We ran DFT-PBEsol on the (10-10) face of hcp Pd [#194] (7.1 Å film) (remark: doubtful: the cells may differ in a second way, such as a distortion that only some of them made, so their differences needn't come from the stated change) and found that its density of electronic states g(E) within roughly 0.2 eV on either side of the Fermi level is 1.994 states/eV per atom.
When the (010) face of Ti4CN3 [#12] (6.0 Å film) is calculated with DFT-PBEsol, the density of electronic states g(E) within roughly 0.2 eV on either side of the Fermi level is 0.513 states/eV per atom.
We ran DFT (LDA) on the (11-20) face of NbP [#187] (6.7 Å film) and found that its density of electronic states g(E) within roughly 0.2 eV on either side of the Fermi level is 0.684 states/eV per atom.
When RuNi3 [Pmmn] is calculated with DFT-PBEsol, the density of electronic states g(E) within roughly 0.2 eV on either side of the Fermi level is 1.791 states/eV per atom.
We ran DFT-PBEsol on a (111) film of CoSi2 (about 9 Å thick, with W for the outermost Si) and found that its density of electronic states g(E) within roughly 0.2 eV on either side of the Fermi level is 0.462 states/eV per atom, its near-EF spin polarization is 51.61 % and its maximum atom-resolved spin moment is 0.360 μB.
When the (111) face of Co [#225] (10.0 Å film) is calculated with DFT-PBEsol, the density of electronic states g(E) within roughly 0.2 eV on either side of the Fermi level is 1.124 states/eV per atom, the near-EF spin polarization is -73.50 % and the maximum atom-resolved spin moment is 1.728 μB.
When the (11-20) face of NbMoB4 [#191] (7.7 Å film) is calculated with DFT-PBEsol, the density of electronic states g(E) within roughly 0.2 eV on either side of the Fermi level is 0.429 states/eV per atom.
We ran DFT-PBE on the (100) face of SnSi2 [#139] (5.0 Å film) (remark: doubtful) and found that its density of electronic states g(E) within roughly 0.2 eV on either side of the Fermi level is 0.341 states/eV per atom.
When the (11-20) surface of MoP [P-6m2] (8.0 Å film) is calculated with DFT-PBEsol, the density of electronic states g(E) within roughly 0.2 eV on either side of the Fermi level is 0.923 states/eV per atom.
We ran DFT-PBEsol on the (11-20) face of TiP-type HfAs (5.6 Å film) and found that its density of electronic states g(E) within roughly 0.2 eV on either side of the Fermi level is 0.443 states/eV per atom.
We ran DFT-r2SCAN on the (110) face of CsCl-type LiPb (22.7 Å film) (remark: doubtful) and found that its density of electronic states g(E) within roughly 0.2 eV on either side of the Fermi level is 0.315 states/eV per atom.
We ran DFT-PBEsol on the (110) face of TiTaRu2 [#225] (6.6 Å film) (remark: doubtful) and found that its density of electronic states g(E) within roughly 0.2 eV on either side of the Fermi level is 0.769 states/eV per atom.
We ran BLYP on TiNbO4 [#119] and found that its density of electronic states g(E) within roughly 0.2 eV on either side of the Fermi level is 0.582 states/eV per atom, its near-EF spin polarization is 52.59 % and its maximum atom-resolved spin moment is 0.365 μB.
We ran DFT-PBEsol on the (10-11) face of tr3-CaSi2 (16.1 Å film) and found that its density of electronic states g(E) within roughly 0.2 eV on either side of the Fermi level is 0.361 states/eV per atom.
When a sheet of NbSnS4 [C2/m] (1 layer) is calculated with DFT-PBE, the density of electronic states g(E) within roughly 0.2 eV on either side of the Fermi level is 0.438 states/eV per atom.
When YCu [#221] is calculated with DFT-r2SCAN, the density of electronic states g(E) within roughly 0.2 eV on either side of the Fermi level is 0.541 states/eV per atom and the Fermi-surface average of vF is 6.389 10⁵ m/s.
We ran DFT-PBEsol on CoNiGeSi [#31] and found that its density of electronic states g(E) within roughly 0.2 eV on either side of the Fermi level is 0.371 states/eV per atom.
When the (10-10) face of C14 Laves phase CaLi2 [#194] (10.6 Å film) is calculated with vdW-DF-cx, the density of electronic states g(E) within roughly 0.2 eV on either side of the Fermi level is 0.743 states/eV per atom.
When ordered Ta0.5Nb0.5C [#187] is calculated with PW91, the density of electronic states g(E) within roughly 0.2 eV on either side of the Fermi level is 0.807 states/eV per atom and the Fermi-surface average of vF is 3.590 10⁵ m/s.
We ran WC on a (100) film of TiGeSb (about 7 Å thick, with Lu for the outermost Sb) and found that its density of electronic states g(E) within roughly 0.2 eV on either side of the Fermi level is 0.821 states/eV per atom, its near-EF spin polarization is 15.77 % and its maximum atom-resolved spin moment is 0.396 μB.
When La2PtAlSi2 [#44] is calculated with DFT-PBE, the density of electronic states g(E) within roughly 0.2 eV on either side of the Fermi level is 0.641 states/eV per atom.
When the (111) surface of W [Im-3m] (5.5 Å film) is calculated with DFT-r2SCAN, the density of electronic states g(E) within roughly 0.2 eV on either side of the Fermi level is 0.680 states/eV per atom.
We ran DFT-r2SCAN on the (100) surface of ThCu2Ge2 [I4/mmm] (4.1 Å film) and found that its density of electronic states g(E) within roughly 0.2 eV on either side of the Fermi level is 0.519 states/eV per atom.
We ran DFT-PBE on a (111) film of Ni3Pd (about 8 Å thick, with Cu for the outermost Ni) and found that its density of electronic states g(E) within roughly 0.2 eV on either side of the Fermi level is 1.230 states/eV per atom, its near-EF spin polarization is -69.54 % and its maximum atom-resolved spin moment is 0.601 μB.